a 6-atom Ti cluster on bare TiN(111), ending in Ti, lowest form found, unreacted with the surface | DFT-PBEsol (remark: the same calculation in r2SCAN+rVV10 missed its lab check; a larger cell may hold a lower, longer shape; the slab's magnetism may be an artefact) | binding energy per atom against isolated adatoms (positive if bound) 0.53 eV | energy per atom relative to the bulk metal 0.34 eV | binding energy per atom against free atoms (positive if bound) 5.48 eV | energy to split into adsorbed clusters of 4 and 2 atoms 0.72 eV | energy to split into adsorbed clusters of 3 and 3 atoms 0.75 eV
gaseous HfBr, name: hafnium monobromide | ωB97M-V without VV10//ωB97X-D3(BJ) (remark: not checked against measurements) | mean static electronic polarizability 15.1 Å³
NiSi (space group Pnma), Li dissolved, Δμ<sub>i</sub> ≤ 0 and vacancy E<sub>f</sub> ≥ 0 as the only bounds on the rich limits, no limits from other compounds | optB86b-vdW on r2SCAN geometries (remark: the same calculation in r2SCAN missed its lab check) | equilibrium activation energy of diffusion by Si vacancies, from its most stable site (Ni-rich) 2.02 eV | equilibrium activation energy of diffusion by Si vacancies, from its most stable site (Si-rich) 3.00 eV
additional Na atom in porous low-k organosilicate (SiCOH) containing two CH3 groups for every three Si, for q = 0, averaged over cells with only the lowest-energy site of each counted | DFT (r2SCAN) (remark: not checked against measurements; the glass is a bond-switching model) | solution energy (against bulk Na) 0.79 eV | solution energy (against a free Na atom) -0.29 eV
hydroxyl-terminated monoclinic HfO<sub>2</sub>(-111) with 2.3 terminal and 2.3 bridged OH per nm², band of the Si-O stretch of O bonded to two Hf and Si (mixed with the skeletal bend at Si bonded to three C and O; one mode per cell) at the reacting site after the step O-H* + SiMe3(NMe2) → O-SiMe3* + HNMe2, in-plane cell area of 1.3 nm² | r2SCAN+rVV10 (remark: the product may have lower forms) | mean length of the stretching bonds 1.657 Å | Cartesian force constant between the bond's two atoms (along the bond) 21.2 eV/Å² | share of the named motion in the band 61 %
Rb<sub>2</sub>Au<sub>3</sub>Tl (space group Pmma), r²SCAN geometry, a < b < c setting | PBEsol + Boltzmann transport with a constant mean free path (remark: the same calculation in r2SCAN missed its lab check; the mean Hall coefficient's sign depends on the scattering that is assumed; so anisotropic that a polycrystal's value can lie far from the mean) | ordinary weak-field Hall coefficient at 295 K (negative if electron-like) (field along a) -96.7 ×10⁻¹⁰ m³/C | ordinary weak-field Hall coefficient at 295 K (negative if electron-like) (field along b) 50.8 ×10⁻¹⁰ m³/C | ordinary weak-field Hall coefficient at 295 K (negative if electron-like) (field along c) 28.8 ×10⁻¹⁰ m³/C | ordinary weak-field Hall coefficient at 295 K (negative if electron-like) (averaged over directions) -5.72 ×10⁻¹⁰ m³/C
antipolar o-ZrO<sub>2</sub> (Pbca) with 6.25% of cation sites occupied by La and 6.25% by Nb, unstressed, disorder represented by a single Zr<sub>28</sub>La<sub>2</sub>Nb<sub>2</sub>O<sub>64</sub> quasirandom cell | r2SCAN+rVV10 (remark: not checked against measurements) | energy relative to the polar Pca21 phase -12.7 meV per formula unit
a-InGaZnO (In:Ga:Zn = 2:1:1), In atom (bonded to 5 O at 2.04 to 2.45 Å), defect-free, melt-quenched sample 3 | r2SCAN with semicore states (remark: such values missed their lab check, which had only other elements; a learned potential made the glass; the sign means little, as η is near 1) | quadrupole coupling C_Q of ¹¹⁵In -217 MHz
Pd6 cluster on Mo(110), lowest-energy isomer identified, without surface reaction | RPBE (remark: the same calculation in r2SCAN+rVV10 missed its lab check) | binding energy per atom against isolated adatoms (positive if bound) 0.07 eV | energy to detach one atom as an isolated adatom 0.10 eV | binding energy per atom against free atoms (positive if bound) 3.83 eV | energy to split into adsorbed clusters of 4 and 2 atoms 0.18 eV | energy to split into adsorbed clusters of 3 and 3 atoms 0.19 eV
W_3 supported on CH<sub>3</sub>-passivated Si(111), every top-layer Si atom capped by a single CH<sub>3</sub> | r2SCAN+rVV10 (remark: this method missed its lab check; reactions weren't searched for, so a lower one may exist) | energy of a form that breaks surface bonds, relative to the lowest intact form -3.02 eV
the gas-phase dissociative ionization e⁻ + Mg(NH2)(NEtMe) → Mg(NH2) + NEtMe⁺ (rearranged) + 2 e⁻ | r2SCAN-D4//ωB97X-D3(BJ) (remark: not checked against measurements) | thermochemical threshold energy at 0 K 8.05 eV
tetragonal SnO, Au substitutional on Sn (Au<sub>Sn</sub>) | HSE06 + a hydrogenic model with r2SCAN's band mass (remark: an unsure finite-size correction; spin-orbit coupling matters here, and is left out; may be too deep; less sure for a partly filled d or f shell; this method missed its lab check) | transition level above valence band (0/-1) 0.11 eV | transition level below conduction band (0/-1) 0.23 eV